Computed values

CsIrF6 [R-3]; DFT-HSE06; theoretical E_g: 2.0 eV
tetragonal LaScCu2 intermetallic [P4/mmm]; DFT-r2SCAN; ρλ along the worst axis: 13.5 ×10⁻¹⁶ Ω m²
orthorhombic Ra2Al2O5 (radium aluminum oxide) [Ima2]; DFT-r2SCAN; theoretical E_g (direct): 3.16 eV; theoretical E_g^SOC: 3.04 eV
NiAs-type RhTe; DFT-HSE06; theoretical E_g: 0.0 eV
tetragonal Ba4Pd2Pt intermetallic [I-42d]; DFT-r2SCAN; volume: 33 Å³/atom
orthorhombic VP2O7 [Fdd2]; r2SCAN+U; bulk modulus B: 50 GPa
triclinic C13H9F2NO [P-1]; r2SCAN+rVV10; electron effective mass along the a axis: 4.2 m_0; conduction-band effective mass at 2° to the b direction: 27 m_0
MgCu5Al2 [P4/mmm]; DFT-r2SCAN; mean interband ε″ (800–2500 nm): 8.4
rhombohedral KTl2InCl6 (potassium thallium indium chloride) [R-3]; r2SCAN+rVV10 shifted to the HSE06 gap; refractive index in the long-wavelength limit: 1.83; optical permittivity ε_opt: 3.37; refractive index at 589 nm: 1.88; static electronic birefringence: 0.006; 589 nm birefringence: 0.006; Abbe coefficient: 29
trigonal BaFeCd2H8 (barium iron cadmium hydride) [P-3m1]; DFT-r2SCAN; effective mass of electrons: 0.73 m_0
trigonal RbSmCdCl6 (rubidium samarium cadmium chloride) [P-31c]; r2SCAN+rVV10; electron density-of-states effective mass: 1.3 m_0; effective density of states at the conduction band edge at 300 K: 3.8e+19 cm^-3; energy separation to the next conduction band: 0.00 eV; hole eff. mass: 14 m_0; valence-band density-of-states effective mass: 14 m_0; VB effective density of states at 300 K: 1.3e+21 cm^-3
orthorhombic Y4SiSe2 [Cmcm]; r2SCAN+rVV10; N(E_F): 0.50 per eV per atom
rhombohedral Sr3PdPt8 intermetallic [R-3m]; DFT-r2SCAN; zz component of the Pd electric-field-gradient tensor in its principal axis system: -10.5 ×10²¹ V/m²; palladium electric field gradient (EFG) asymmetry parameter: 0.00; Pd quadrupolar coupling constant C_Q (absolute value): 167 MHz; maximum palladium nuclear quadrupole resonance (NQR) frequency: 50.2 MHz
LaPt5Sb [R-3], 121Sb Mössbauer spectrum; DFT-r2SCAN; Sb Mössbauer isomer shift with respect to InSb: 0.81 mm/s; quadrupole coupling eQV_zz at the Sb site: 11.18 mm/s; zz component of the Sb electric-field-gradient tensor in its principal axis system: -25.5 ×10²¹ V/m²; antimony electric field gradient (EFG) asymmetry parameter: 0.00
triclinic Fr2Li2SiO4 [P-1]; DFT-r2SCAN; ΔE(VB1–VB2): 0.01 eV
monoclinic C4H9B5La2O15 [Cc]; r2SCAN+rVV10; effective mass of electrons: 14.00 m_0